Simulation summary

W2MoS6 (space group Cm), sheet, 1 layer by DFT-PBEsol → ionization potential 5.72 eV
YGaAlN3 (space group P21), (100) surface, 15.3 Å film by HSE06@PBE → ionization potential 4.61 eV